Simulation summary

| Compound | Space group | Case | Theory | Remark | Result |
|---|---|---|---|---|---|
| VO | P4/nmm, #129 | - | WC | - | DOS within ~0.2 eV of EF 0.758 states/eV per atom; mean Fermi velocity ⟨vF⟩ 3.444 10⁵ m/s |
| CdPd3 | Pm-3m, #221 | - | mTASK | - | DOS within ~0.2 eV of EF 0.873 states/eV per atom |
| ZnMoNb2 | P4/mmm, #123 | under uniaxial strain of -2.25% in the [110] direction, other dimensions fixed | GGA-PBEsol | - | DOS within ~0.2 eV of EF 0.488 states/eV per atom; energy relative to the unstrained structure 8.269 meV atom⁻¹; uniaxial normal stress (compression negative) -7.665 GPa |
| CuCaSi3 | I4mm, #107 | - | optB86b-vdW | - | DOS within ~0.2 eV of EF 0.207 states/eV per atom |
| PdSc3N | I4/mcm, #140 | in the unit cell of Sc3PdO | HSE | - | DOS within ~0.2 eV of EF 0.710 states/eV per atom |
| XA-type CoFe2Si | - | (001)-plane biaxial strain: +1.5% | HISS | doubtful: the run may have ended in a false, metastable or unconverged electronic or spin state | DOS within ~0.2 eV of EF 0.499 states/eV per atom; spin polarization near EF -55.54 %; highest spin moment of any atom 3.144 Bohr magnetons; energy relative to the unstrained structure 4.345 meV atom⁻¹; average in-plane stress (tensile positive) 2.959 GPa |
| In4CuNi | P4/mmm, #123 | - | GGA-PBEsol | - | DOS within ~0.2 eV of EF 0.349 states/eV per atom |
| Ca2InSn | P4/mmm | - | r²SCAN | - | DOS within ~0.2 eV of EF 0.323 states/eV per atom |